{"compound": "Ti3TaRu2", "space_group": "P4/mmm", "system": "Nb on the Ta site, substituted fraction x = 1/4", "method": "HSE", "ΔE_sub [eV]": 0.03}
{"compound": "ordered Sc0.2In0.6Ga0.2N", "space_group": "R3m", "system": "Al on the In site (site 1 of 3), substituted fraction x = 1/9", "method": "r²SCAN", "ΔE_sub [eV]": -2.95}
{"compound": "TiPt7", "space_group": "C2/m", "system": "Mg on the Ti site, substituted fraction x = 1/4", "method": "r²SCAN", "ΔE_sub [eV]": 1.10}
{"compound": "Ca2RhPdN", "space_group": "P4/mmm", "system": "C on the N site, substituted fraction x = 1/6", "method": "MACE-MPA-0 (machine-learned potential)", "ΔE_sub [eV]": 1.18}
{"compound": "A15 Nb3Pt", "system": "Mg on the Pt site, substituted fraction x = 1/8", "method": "optB88-vdW", "remark": "doubtful: it includes the strain energy of another functional's geometry", "ΔE_sub [eV]": 2.34}
{"compound": "Ti2NbZn3", "space_group": "P4/mmm", "system": "vanadium on the Ti site, substituted fraction x = 1/8", "method": "MACE-MPA-0 (machine-learned potential)", "ΔE_sub [eV]": 0.48}
{"compound": "SnTe", "space_group": "Pnma", "system": "Pb substituting for Sn, 1 in 16", "method": "DFT-LDA", "remark": "doubtful: it includes the strain energy of another functional's geometry", "ΔE_sub [eV]": -0.20}
{"compound": "HfMoSn2Se8", "system": "Bi on the Sn site in a sheet, substituted fraction x = 1/6", "method": "GGA-PBEsol", "remark": "doubtful: a reported test of magnetic order or of stability may not show what is said of it", "ΔE_sub [eV]": 0.27}
{"compound": "ZrSnS3Se", "space_group": "P3m1", "system": "La on the Zr site (site 2 of 2), substituted fraction x = 1/6", "method": "r²SCAN+D3(BJ)", "ΔE_sub [eV]": 0.42}
{"compound": "InGa2Al3Sb6", "space_group": "Cm", "system": "Ge on the Ga site (site 2 of 2), substituted fraction x = 1/6", "method": "PET-MAD-S 1.6+D3(BJ) (machine-learned potential)", "ΔE_sub [eV]": 0.76}
{"compound": "TiSnTaSe6", "space_group": "P3m1", "system": "In on the Sn site, substituted fraction x = 1/4", "method": "DFT-LDA", "remark": "doubtful: it includes the strain energy of another functional's geometry", "ΔE_sub [eV]": 0.02}
{"compound": "AuAgIn4", "space_group": "P4/mmm", "system": "Cd on the Ag site, substituted fraction x = 1/4", "method": "SevenNet-0 (machine-learned potential)", "ΔE_sub [eV]": 0.18}
{"compound": "AlB2", "space_group": "P-3m1", "system": "Re on the Al site, substituted fraction x = 1/18", "method": "SevenNet-l3i5 (machine-learned potential)", "ΔE_sub [eV]": 0.35}
{"compound": "L10 CoPt", "system": "As on the Pt site, substituted fraction x = 1/16", "method": "SOGGA11", "ΔE_sub [eV]": 0.32}
{"compound": "Ag8SF6", "space_group": "R-3", "system": "O substituting for F, 1 in 12", "method": "N12", "remark": "doubtful: it includes the strain energy of another functional's geometry", "ΔE_sub [eV]": 2.58}
{"compound": "Ga2AlAs3", "space_group": "I-4m2", "system": "Sn on the Ga site, -1.2% (001) epitaxial strain, dopant fraction 1/10", "method": "DFT-LDA", "remark": "doubtful: it includes the strain energy of another functional's geometry", "ΔE_sub [eV]": 1.45}